First-principles data

Within r2SCAN+rVV10, orthorhombic HfSr2Te4 (Pbam) is found to have a calculated Eg of 0.7 eV.
Within HSE06, triclinic Ti11Zr2Hf2Cs8GeO35Te (P1) is found to have a calculated smallest valence-to-conduction band separation at the same k-point of 3.87 eV.
Within r2SCAN, the (001) surface of orthorhombic GaZnPtYb (Pnma) is found to have an adsorption energy of intact H2 (r²SCAN) of -0.12 eV.
YScZr4V6N6 (Pmm2) was studied in r2SCAN, where its mean atomic volume equals 13 Å^3/atom.
The (100) surface of cubic Zr3HfC4 (Pm-3m) was studied in r2SCAN (remark: on the HfZrC2 side of (100), N next to Hf, H to C and Hf), where its ΔE‡_diss(NH3*, r²SCAN) equals 0.84 eV and its transition-state energy ETS for dissociative adsorption of NH3 (r²SCAN) equals 0 eV.
Within r2SCAN, against HSE06's band edges, B substituting for Si in tetragonal Nd3Si6N11 (P4bm) (remark: 4f levels left out) is found to have a B acceptor level above the valence band maximum of 0.70 eV and a distance of the deepest charge transition level from the closer band edge of 0.70 eV.
Within r2SCANh, orthorhombic NiBaLi2Rb2As2S2 (Pmma) is found to have a calculated Eg of 1.2 eV.
Ag24TeS7Br8 (P-1) (no spin) was studied in r2SCANh, where its volumetric mass density equals 6.44 g/cm³.
Within r2SCAN+U, rhombohedral Co3Ca2O8 (R-3m) is found to have a mean atomic volume of 11 Å^3/atom.
The (201) surface of Ni8Al2Si (P4/mmm) was studied in r2SCAN, where its surface energy σ equals 2.4 J m-2.
tetragonal ReRu2CrSr3NaO16 (P-4m2) was studied in r2SCAN, where its mean surface energy of the equilibrium morphology equals 0.36 J m-2, its Wulff area fraction of the main facet family equals 76 %, its flatness of the equilibrium crystal shape equals 1 and its energy of formation of a 5 nm nanocrystal equals -1.952 eV atom⁻¹.
Within r2SCAN+rVV10, tetragonal CdS (P4/nmm) is found to have an enthalpy of formation of -0.6 eV atom⁻¹. In the lab, CdS (P63mc) shows a formation enthalpy of -161.9 kJ/mol (single crystal, 298 K).
Zr4Se3S5 (R3m) was studied in r2SCAN+rVV10, where its bulk modulus B equals 45 GPa.
Within r2SCAN, orthorhombic Ni2SiP (Pbca) is found to have a mean atomic volume of 12 Å^3/atom.
Within r2SCAN, tetragonal AlRuCoSi (P4/nmm) (remark: the magnetic order is undecided) is found to have a magnetic moment of 0.1 μB/atom.
Within r2SCAN, orthorhombic NiSr2O4 (Pbam) is found to have a bulk modulus B of 105 GPa.
Within r2SCAN, rhombohedral ZnMgCa2As2Se (R3m) is found to have a bulk modulus B of 57 GPa.
orthorhombic MnLu2Si4 (Amm2) was studied in r2SCAN, where its enthalpy of formation equals -0.5 eV atom⁻¹.
Within r2SCAN, the (010) surface of YHf2Re6 (Cmcm) is found to have an electron work function of 3.1 eV.
Within r2SCAN, trigonal AlMoSi (P3_212) is found to have an RMS Fermi velocity vF,rms of 2.92 10⁵ m/s, an unscreened plasma frequency along a of 2.43 eV, a Drude plasma frequency for E ∥ b of 2.43 eV and a plasma frequency ωp along c of 3.84 eV.
tetragonal Pt2FeLi (P4/mmm) was studied in r2SCAN, where its calculated Eg equals 0.0 eV.
Within HSE06, GdO(OH) (P21/m) is found to have a calculated smallest valence-to-conduction band separation at the same k-point of 5.59 eV.
CuAl4P7 (I41/a) was studied in r2SCAN+rVV10, where its magnetic moment equals 0.0 μB/atom.
La4Bi2Te3 (P-3m1) was studied in an optimally tuned hybrid (PBE-based), where its short-range HFX fraction αSR (tuned) equals 36.3 % and its WF spread Ω for the orbital used to tune the hybrid equals 3.89 Å².